{"compound": "Mg3NiIn3Ge2(10-10) surface", "space_group": "P-62m", "system": "6.3 Å slab", "method": "r²SCAN+rVV10", "density of states within about 0.2 eV of the Fermi level [states/eV per atom]": 0.447}
{"compound": "SrSn2As2", "space_group": "R-3m", "system": "(11-20) surface, 6.3 Å film", "method": "r2SCAN", "mean distance to the nearest neighbour [Å]": 2.733, "distance between the film's outermost nuclei [Å]": 4.227, "shortest distance between two atoms [Å]": 2.642}